PBEsol run on ZrNb₂WN₄(112̄0) surface (P3m1), 4.5 Å thick film finished: surface energy = 2.4 J/m²
rigid-ion Morse (force field) run on GdAlO3 perovskite (Pnma), (100) surface, 10.6 Å film finished: surface energy = 1.6 J/m²
HISS run on Na₅InS₄(001) surface (P2₁/m), 15.6 Å thick film (remark: doubtful: it includes the strain energy of another functional's geometry) finished: surface energy = 0.3 J/m²
PBEsol run on Sr₂ZnPAs(100) surface (P2₁/m), 14.1 Å thick film finished: surface energy = 0.4 J/m²
PET-OMAD-S (machine-learned potential) run on Ta₂PtPd₄(100) surface (C2/m), 4.4 Å thick film finished: surface energy = 2.3 J/m²
MS-PBEl run on La₅Ir₂Zn₅(100) surface (C2/m), 11.5 Å thick film (remark: doubtful: it includes the strain energy of another functional's geometry) finished: surface energy = 0.9 J/m²
r2SCAN+rVV10 run on TiCo(100) surface (Pnma), 5.2 Å thick film finished: surface energy = 2.7 J/m²
PBEsol run on BaIrSnGe(100) surface (P4/nmm), 6.3 Å thick film finished: surface energy = 0.9 J/m²